Computed values

Within r2SCAN+rVV10, the reaction [C4H10O3P]* + Ru(tmm)(CO)3 → [C4H10O3P]Ru(tmm)(CO)2* + CO (Ru(tmm)(CO)3 = tricarbonyl(trimethylenemethane)ruthenium) at a full inhibitor layer of butylphosphonic acid (bound by BuPO3H2 + OH* → PC4H10O3* + H2O; 3.4 per nm²), less one molecule per cell, on amorphous SiO₂ with 4.1 OH per 100 Å² of surface (slab cell with a surface area of 1.45 nm²) (remark: an unconfirmed saddle; one patch of a glass that a learned potential made; the slab has a lower form) is found to have a Bader atomic charge of the O atom taking part in the reaction, at the transition state of -1.53 e, a Bader atomic charge of the Ru atom taking part in the reaction, at the transition state of 0.89 e and a Bader atomic charge of the C atom taking part in the reaction, at the transition state of 1.13 e.

Within r2SCAN+rVV10, the reaction C3H7O* + H2 → iPrOH + H* at a full inhibitor layer of isopropanol (bound by iPrOH + OH* → C3H7O* + H2O; 3.6 per nm²) on amorphous Al2O3 with 7.2 OH per nm² (1.11 nm² cell) (remark: one patch of a glass that a learned potential made; the slab has a lower form) is found to have a Bader atomic charge of the O atom taking part in the reaction, at the transition state of -1.31 e.